Within LAK + Boltzmann transport with a constant mean free path, Ti2GeC MAX phase in No. 194 (r2SCAN-optimized geometry) (remark: not checked against measurements) is found to have a transverse orbital magnetoresistance Δρ/ρ (averaged over three axes, with field times mean free path at 100 T nm) of 0.78 %, a transverse orbital magnetoresistance Δρ/ρ (averaged over three axes, with field times mean free path at 1000 T nm) of 21 %, a longitudinal orbital magnetoresistance Δρ/ρ (averaged over three axes, with field times mean free path at 100 T nm) of 0.24 % and a longitudinal orbital magnetoresistance Δρ/ρ (averaged over three axes, with field times mean free path at 1000 T nm) of 5.9 %.
Within RPBE//PBE0-D3(BJ), the gas-phase reaction NiCp2 → NiCp + Cp (remark: not checked against measurements) is found to have a reaction enthalpy at 298 K of 297.9 kJ/mol.
Within DFT-r2SCAN, an O atom (bonded to 2 In and 2 Ga; 2.73 Å from the defect) at interstitial H (charge +1; as a hydroxyl; nearest metals Ga at 2.4 Å, Zn at 2.6 Å, In at 2.6 Å, Ga at 2.7 Å and Zn at 2.9 Å) in a-InGaZnO (In:Ga:Zn = 1:3:2) (remark: such values missed their lab check; a learned potential made the glass) is found to have a quadrupole coupling C_Q of ¹⁷O of 4.13 MHz and a field-gradient asymmetry η of 0.47.
Within DD-RSH-CAM, a Pt substitutional on Y (PtY) in cubic yttrium sesquioxide (24d Wyckoff site with 6 oxygen neighbors, average site–O distance 2.28 Å) is found to have a distance from the Pt atom to its nearest neighbour, O (charge 0) of 2.03 Å, a displacement of the Pt atom from the lattice site (charge 0) of 0.15 Å, a distance from the Pt atom to its nearest neighbour, O (charge -1) of 2.00 Å, a displacement of the Pt atom from the lattice site (charge -1) of 0.84 Å, a distance from the Pt atom to its nearest neighbour, O (charge -3) of 2.02 Å and a displacement of the Pt atom from the lattice site (charge -3) of 1.32 Å.
An F atom (in ClF, which has no bond to the surface; bonded to Cl; accepting an H bond from N) of reacted ClF3 (split into ClF2 (with no bond to the surface) and F (on N)) on β-Si3N4(0001) surface with 6.0 NH2 and 6.0 NH groups per nm² (at a coverage of 0.67/nm²) was studied in PBEsol ΔSCF on r²SCAN+rVV10 geometries (remark: not checked against measurements; other products may be lower; less sure, as electrons probably drifted into a level that the hole pulls down), where its core-level F 1s binding-energy shift (relative to F bonded to Cl in gaseous ClF3, the mean over its unlike such atoms) equals -4.68 eV.
Within HSE06 ΔSCF, a Si atom (bonded to 1 H at 1.46 Å and 3 N at 1.68 to 1.72 Å; 1.9 Å into the amorphous Si3N4 from the interface) in a stack of Si3N4/Si(001) (remark: atoms' shifts narrowly missed their lab check; one small model of the interface; the frozen core made Si's shifts 12% too large in test molecules; includes this model's interface dipole) is found to have a core-level Si 2p binding-energy shift (relative to the mean line inside the Si) of 1.57 eV.
An In atom (with a share of the trapped electrons; neighbours O at 2.09, 2.11, 2.16 and 2.30 Å; nearest metal In at 2.80 Å; 2.07 Å from the defect) at an O vacancy holding one H (charge -1; as H on metal; the missing O was bonded to 2 In and 1 Zn; nearest metals In at 1.7 Å, In at 2.1 Å, Zn at 2.1 Å, In at 3.4 Å and In at 3.5 Å) in a-InGaZnO (In:Ga:Zn = 4:2:3) was studied in DFT-r2SCAN (remark: a learned potential made the glass; metals trap two of the electrons, and in HSE06 such forms are almost never as stable as charge +1), where its gain of s electrons in the atom's sphere (relative to the same atom without the defect) equals 0.07.
polar orthorhombic (Pca21) Hf0.5Zr0.5O2 with Ti on 6.25% of the cation sites ((111) film at -1% biaxial strain, one quasi-random Hf15Zr15Ti2O64 cell) was studied in DFT (LDA) (remark: not checked against measurements), where its mean static permittivity (at fixed strain) equals 23.6, its static permittivity normal to the film (at fixed strain) equals 24.4, its mean optical permittivity equals 5.49, its static permittivity along the long axis a (at fixed strain) equals 20.9, its static permittivity along b (at fixed strain) equals 26.1 and its static permittivity along the polar axis c (at fixed strain) equals 23.8.
Within scalar-relativistic MP2, a two-atom system of uncharged Pd and Os in free space (lowest-energy state found, with respect to the isolated atoms) (remark: not checked against measurements) is found to have an interaction energy (0.4 Å apart) of 7853.5 eV and an interaction energy (1 Å apart) of 248.4 eV.
Within r²SCAN+rVV10, a vacancy of Mo in free-standing monolayer 2H-MoS2 (remark: such values missed their lab check) is found to have a transition level above valence band (+1/0) of -0.05 eV, a transition level below conduction band (+1/0) of 1.82 eV, a transition level relative to the vacuum level (+1/0) of -6.21 eV, a transition level above valence band (0/-1) of 0.98 eV, a transition level below conduction band (0/-1) of 0.78 eV and a transition level relative to the vacuum level (0/-1) of -5.18 eV.
Within DFT-HSE06, the N interstitial (N_i) in monoclinic indium gallium zinc oxide in No. 10 (Ga and Zn ordered in rows, charge +1, spin 1, about Cs symmetry, nucleus: Ga with 5 O at 1.87 to 2.11 Å, 2.59 Å from the atom with the most spin) (remark: this charge is never the stable one) is found to have a quadrupole coupling eQVzz/h of ⁶⁹Ga of 13.3 MHz, a field-gradient asymmetry η of 0.17, a net spin on the atom (in its Voronoi cell) of 0.007 electrons, a net s spin on the atom (in its PAW sphere) of 0.002 electrons, a net p spin on the atom (in its PAW sphere) of 0.001 electrons and a net d spin on the atom (in its PAW sphere) of 0.004 electrons.
Within CCSD(T)-corrected RPA+rSE//r²SCAN+rVV10, HfCl4 adsorbed on α-cristobalite SiO2(101) with 4.9 Si-CH3 per nm² (coverage 0.61 per nm², intact) (remark: not checked against measurements) is found to have an adsorption energy (negative if bound) of -0.31 eV.
Ni on Hf's site in free-standing monolayer 1T-HfS2 was studied in DFT-HSE06 (remark: such sites, shapes and spins missed their lab check), where its net spin moment (charge +2) equals 0.0 μB, its distance from the Ni atom to its nearest neighbour, S (charge +2) equals 2.26 Å, its Bader charge of the Ni atom (charge +2) equals 0.74 e, its net spin moment (charge +1) equals 1 μB, its distance from the Ni atom to its nearest neighbour, S (charge +1) equals 2.31 Å and its Bader charge of the Ni atom (charge +1) equals 0.83 e.
the gas-phase DI channel e⁻ + SiF2(OSiH3) → 2e⁻ + SiF(OSiH3)⁺ + F was studied in CCSD(T)//ωB97X-D3(BJ) (remark: not checked against measurements), where its thermochemical threshold energy at 0 K equals 14.08 eV.
the reaction Cu(hfac)2* → Cu(CF3C(O)CC(CF3)O)(hfac)* + H* on Al-terminated θ-CuAl2(001) precovered with 3.8 C2H5 per nm² (1.83 nm² cell, hfac: hexafluoroacetylacetonate) was studied in harmonic transition-state theory on optB88-vdW//rev-vdW-DF2 (remark: the same calculation in rev-vdW-DF2 missed its lab check on clean surfaces' barriers; the barrier may be too high, as the path starts above the reactants' lowest state; the layer rearranges into a higher form than its reference, and a lower one may exist; may be too fast, as any rise to the separated fragments isn't counted), where its log10 of the reaction probability per collision from the gas (300 °C, if the layer doesn't block it) equals 0.0.
AlMe2Cl adsorbed on bare W(110) (coverage 0.88 per nm², intact) was studied in rev-vdW-DF2 (remark: the same calculation in r2SCAN+rVV10 missed its lab check; counts from the monomer, though the vapour can be largely dimers; at best metastable, as a reacted form is lower in r2SCAN+rVV10), where its adsorption energy (negative if bound) equals -2.07 eV.